Simulation summary

According to ωB97M-V/C-PCM//B3LYP-D4, Si–O bond scission by aqueous HF in the presence of H<sub>3</sub>O⁺ for the SiH<sub>2</sub>(OH)–OSiH<sub>3</sub> cluster model of hydrogen silsesquioxane (HSQ) (reactants plus 3 explicit H2O, preformed etchant complex conc. 1 M, associative mechanism) (remark: this method missed its lab check; in ωB97M-V/SMD it lies below a neighboring minimum, so is no barrier from that side) has a Gibbs energy of the second transition state relative to the separated reactants (H transfer, 25 °C) of 46.2 kJ/mol, a Gibbs energy of the third transition state relative to the separated reactants (H transfer, 25 °C) of 56.7 kJ/mol and a Gibbs energy of the fourth transition state relative to the separated reactants (Si-O breaks, 25 °C) of 25.0 kJ/mol.
According to PBE0-D3(BJ)/SMD//B3LYP-D4, the neutral hydrolysis of the Si-N bond in the silicon oxynitride cluster model Si(OSiH<sub>3</sub>)<sub>2</sub>(OH)-NHSiH<sub>3</sub> in water (associative pathway in pure water, 3 extra explicit H2O) (remark: this method missed its lab check; in ωB97M-V/SMD it lies below a neighboring minimum, so is no barrier from that side) has a Gibbs energy of the second transition state relative to the separated reactants (H transfer, 25 °C) of 74.6 kJ/mol, a Gibbs energy of the third transition state relative to the separated reactants (H transfer, 25 °C) of 71.0 kJ/mol and a Gibbs energy of the fourth transition state relative to the separated reactants (Si-N breaks, 25 °C) of 27.7 kJ/mol.
At the ωB97M-V/C-PCM//B3LYP-D4 level, the aqueous cleavage of the Si-O bond of SiH2(OSiH3)-OSiH3 (a cluster model of hydrogen silsesquioxane) by water (helped by H3PO4) (3 added explicit waters, c(etchant) = 1 mol/L, along the associative path) (remark: this method missed its lab check; in ωB97M-V/SMD it lies below a neighboring minimum, so is no barrier from that side) shows a Gibbs energy of the second transition state relative to the separated reactants (Si-O breaks and H transfer, 25 °C) of 72.2 kJ/mol.
According to PBE0-D3(BJ)/SMD//B3LYP-D4, the reaction of SiF<sub>3</sub>-NHSiH<sub>3</sub> (SiN cluster model) with liquid water to break the Si-N bond (associative pathway in pure water, 3 extra explicit H2O) (remark: this method missed its lab check; in ωB97M-V/SMD it lies below a neighboring minimum, so is no barrier from that side) has a Gibbs energy of the second transition state relative to the separated reactants (H transfer, 25 °C) of 5.3 kJ/mol.
According to r²SCAN-D4/SMD//B3LYP-D4, the aqueous cleavage of the Si-Si bond of SiH-Si across the dimer of a nine-atom cage cut from Si(100) and capped with H (a cluster model of silicon) by F⁻ (3 added explicit waters, c(etchant) = 1 mol/L, along the associative path) (remark: this method missed its lab check; no saddle was found, so a constrained structure stands in for it) has a Gibbs energy of the second transition state relative to the separated reactants (Si-Si breaks, 25 °C) of 67.1 kJ/mol and a Gibbs energy of the third transition state relative to the separated reactants (Si-O forms, 25 °C) of 79.6 kJ/mol.
At the ωB97M-V/C-PCM//B3LYP-D4 level, the aqueous cleavage of the B-O bond of B(OH)2-OSi(OH)3 (a cluster model of borosilicate glass) by H2PO4⁻ (3 further explicit waters, etchant at 1 mol/L, associative path) (remark: this method missed its lab check; in ωB97M-V/SMD it lies below a neighboring minimum, so is no barrier from that side) shows a Gibbs energy of the second transition state relative to the separated reactants (H transfer, 25 °C) of 31.8 kJ/mol and a Gibbs energy of the third transition state relative to the separated reactants (B-O breaks, 25 °C) of 25.2 kJ/mol.
According to r²SCAN-D4/SMD//B3LYP-D4, the aqueous cleavage of the Si-N bond of Si(NHSiH3)2F-NHSiH3 (a cluster model of silicon nitride) by water (helped by NH4⁺) (3 further explicit waters, etchant at 1 mol/L, associative path) (remark: this method missed its lab check; in ωB97M-V/SMD it lies below a neighboring minimum, so is no barrier from that side) has a Gibbs energy of the second transition state relative to the separated reactants (H transfer, 25 °C) of 56.7 kJ/mol and a Gibbs energy of the third transition state relative to the separated reactants (2 H transfers, 25 °C) of 48.8 kJ/mol.
According to ωB97M-V/C-PCM//B3LYP-D4, Si–N bond cleavage in the silicon nitride cluster model Si(NH<sub>2</sub>)<sub>3</sub>-NH<sub>2</sub> by HF with H<sub>3</sub>PO<sub>4</sub> in aqueous solution (reactants plus 3 explicit H2O, preformed etchant complex conc. 1 M, associative mechanism) (remark: this method missed its lab check; in ωB97M-V/SMD it lies below a neighboring minimum, so is no barrier from that side) has a Gibbs energy of the second transition state relative to the separated reactants (H transfer, 25 °C) of -69.5 kJ/mol.
According to r²SCAN-D4/SMD//B3LYP-D4, Si-Sn bond oxidation in an aqueous medium with HO<sub>2</sub>⁻ as the oxidant (SiGeSn represented by a Si(OH)<sub>3</sub>-SnH<sub>3</sub> cluster) (explicit solvation by 3 extra waters, 1 molar etchant, oxidation in more than one elementary step) (remark: this method missed its lab check; in ωB97M-V/SMD it lies below a neighboring minimum, so is no barrier from that side) has a Gibbs energy of the second transition state relative to the separated reactants (Sn-O forms, Si-Sn breaks, O-O breaks and H transfer, 25 °C) of -29.1 kJ/mol.
At the r²SCAN-D4/SMD//B3LYP-D4 level, the aqueous cleavage of the Si-N bond of SiF3-N(SiH3)2 (a cluster model of silicon nitride) by water (helped by NH3) (3 further explicit waters, etchant at 1 mol/L, associative path) (remark: this method missed its lab check; in ωB97M-V/SMD it lies below a neighboring minimum, so is no barrier from that side) shows a Gibbs energy of the second transition state relative to the separated reactants (2 H transfers, 25 °C) of -13.1 kJ/mol.
According to PBE0-D3(BJ)/SMD//B3LYP-D4, the aqueous cleavage of the Si-O bond of Si(CH2NH2)(OH)2-OSiH3 (a cluster model of a low-k film or a silane's monolayer) by HF with H3O⁺ (reactants plus 3 explicit H2O, preformed etchant complex conc. 1 M, associative mechanism) (remark: this method missed its lab check; in ωB97M-V/SMD it lies below a neighboring minimum, so is no barrier from that side) has a Gibbs energy of the second transition state relative to the separated reactants (H transfer, 25 °C) of -57.5 kJ/mol.
At the DLPNO-CCSD(T)/CBS//B3LYP-D4 plus ωB97M-V/SMD solvation level, Ge–O bond cleavage in Ge(OH)<sub>3</sub>-OSiH<sub>3</sub> (a cluster model of SiGe oxide) by HF in aqueous solution (3 added explicit waters, c(etchant) = 1 mol/L, along the associative path) (remark: this method missed its lab check; in ωB97M-V/SMD it lies below a neighboring minimum, so is no barrier from that side) shows a Gibbs energy of the second transition state relative to the separated reactants (H transfer, 25 °C) of 37.7 kJ/mol.
At the ωB97M-V/SMD//B3LYP-D4 level, the aqueous cleavage of the Si-N bond of Si(OH)3-N(SiH3)2 (a cluster model of silicon nitride) by water (helped by H2PO4⁻) (3 further explicit waters, etchant at 1 mol/L, associative path) (remark: this method missed its lab check; in ωB97M-V/SMD it lies below a neighboring minimum, so is no barrier from that side) shows a Gibbs energy of the second transition state relative to the separated reactants (Si-N breaks and H transfer, 25 °C) of 61.4 kJ/mol.
According to r²SCAN-D4/SMD//B3LYP-D4, Ge-Ge bond cleavage in Ge(GeH<sub>3</sub>)<sub>2</sub>F-GeH<sub>3</sub> (a cluster model of germanium) by HF<sub>2</sub>⁻ in aqueous solution (3 added explicit waters, c(etchant) = 1 mol/L, along the associative path) (remark: this method missed its lab check; in ωB97M-V/SMD it lies below a neighboring minimum, so is no barrier from that side) has a Gibbs energy of the second transition state relative to the separated reactants (Ge-F forms, Ge-Ge breaks and H transfer, 25 °C) of 120.2 kJ/mol and a Gibbs energy of the third transition state relative to the separated reactants (H transfer, 25 °C) of 115.0 kJ/mol.
According to PBE0-D3(BJ)/SMD//B3LYP-D4, the aqueous cleavage of the Si-N bond of Si(OH)3-N(SiH3)2 (a cluster model of silicon nitride) by two HF (3 further explicit waters, etchant at 1 mol/L, its parts already together, associative path) (remark: this method missed its lab check; in ωB97M-V/SMD it lies below a neighboring minimum, so is no barrier from that side) has a Gibbs energy of the second transition state relative to the separated reactants (H transfer, 25 °C) of 35.2 kJ/mol.
According to ωB97M-V/C-PCM//B3LYP-D4, the aqueous cleavage of the Si-N bond of Si(NH2)3-NHSiH3 (a cluster model of silicon nitride) by H2SO4 (3 further explicit waters, etchant at 1 mol/L, its parts already together, associative path) (remark: this method missed its lab check; in ωB97M-V/SMD it lies below a neighboring minimum, so is no barrier from that side) has a Gibbs energy of the second transition state relative to the separated reactants (H transfer, 25 °C) of -40.4 kJ/mol, a Gibbs energy of the fifth transition state relative to the separated reactants (H transfer, 25 °C) of -81.7 kJ/mol and a Gibbs energy of the sixth transition state relative to the separated reactants (H transfer, 25 °C) of -79.0 kJ/mol.
At the ωB97M-V/C-PCM//B3LYP-D4 level, the aqueous cleavage of the P-O bond of [PH(O)2-OPH(O)2]²⁻ by water (associative pathway in pure water, 3 extra explicit H2O) (remark: this method missed its lab check; in ωB97M-V/SMD it lies below a neighboring minimum, so is no barrier from that side; continuum solvation is poor at so high a charge) shows a Gibbs energy of the second transition state relative to the separated reactants (P-O breaks, 25 °C) of 97.4 kJ/mol.
According to PBE0-D3(BJ)/SMD//B3LYP-D4, neutral Ge–Si bond hydrolysis in GeH<sub>2</sub>(OH)–SiH<sub>3</sub> (SiGe cluster model) in water (microsolvated by 3 additional waters, in pure water, direct adduct-free channel) (remark: this method missed its lab check; in ωB97M-V/SMD it lies below a neighboring minimum, so is no barrier from that side) has a Gibbs energy of the second transition state relative to the separated reactants (2 H transfers, 25 °C) of 136.8 kJ/mol.
At the ωB97M-V/SMD//B3LYP-D4 level, the aqueous cleavage of the In-O bond of In(OH)2(H2O)-OIn(OH)2(H2O) (a cluster model of In2O3) by H3PO4 (3 further explicit waters, etchant at 1 mol/L, a path on which the metal first binds the new group) (remark: this method missed its lab check; in ωB97M-V/SMD it lies below a neighboring minimum, so is no barrier from that side; includes the metal's uptake of water; the metal may hold too few waters; forms with a further bridge, which can be much lower, were left out) shows a Gibbs energy of the second transition state relative to the separated reactants (H transfer, 25 °C) of -84.4 kJ/mol.
According to r²SCAN-D4/SMD//B3LYP-D4, the neutral hydrolysis of the Si-O bond in the silicon oxynitride cluster model Si(NH<sub>2</sub>)<sub>3</sub>-OSiH<sub>3</sub> in water (associative pathway in pure water, 3 extra explicit H2O) (remark: this method missed its lab check; in ωB97M-V/SMD it lies below a neighboring minimum, so is no barrier from that side) has a Gibbs energy of the second transition state relative to the separated reactants (2 H transfers, 25 °C) of 48.2 kJ/mol.
At the ωB97M-V/SMD//B3LYP-D4 level, the aqueous HF/acetic acid etch step that breaks the Si-O bond of the SiO<sub>2</sub> model cluster Si(OSiH<sub>3</sub>)<sub>2</sub>(OH)-OSiH<sub>3</sub> (reactants plus 3 explicit H2O, preformed etchant complex conc. 1 M, associative mechanism) (remark: this method missed its lab check; in ωB97M-V/SMD it lies below a neighboring minimum, so is no barrier from that side) shows a Gibbs energy of the second transition state relative to the separated reactants (H transfer, 25 °C) of 41.5 kJ/mol and a Gibbs energy of the third transition state relative to the separated reactants (Si-O breaks, 25 °C) of 39.9 kJ/mol.
According to LC-ωPBE-D3(BJ)/SMD//B3LYP-D4, the aqueous cleavage of the B-O bond of [B(OH)F2-OSiH3]⁻ (a cluster model of borosilicate glass) by HF (1 M etchant, +3 explicit H2O, dissociative route) (remark: this method missed its lab check; no saddle was found, so a constrained structure stands in for it) has a Gibbs energy of the second transition state relative to the separated reactants (B-F forms, 25 °C) of 79.7 kJ/mol.
At the LC-ωPBE-D3(BJ)/SMD//B3LYP-D4 level, the aqueous cleavage of the Si-O bond of Si(OH)3-OH by HF (3 further explicit waters, etchant at 1 mol/L, associative path) (remark: this method missed its lab check; in ωB97M-V/SMD it lies below a neighboring minimum, so is no barrier from that side) shows a Gibbs energy of the second transition state relative to the separated reactants (H transfer, 25 °C) of 31.6 kJ/mol.
According to ωB97M-V/SMD//B3LYP-D4, the aqueous cleavage of the Si-O bond of Si(OSiH3)(OH)2-OSiH3 (a cluster model of SiO2) by HF with H3PO4 (3 further explicit waters, etchant at 1 mol/L, its parts already together, associative path) (remark: this method missed its lab check; in ωB97M-V/SMD it lies below a neighboring minimum, so is no barrier from that side) has a Gibbs energy of the second transition state relative to the separated reactants (H transfer, 25 °C) of 39.9 kJ/mol.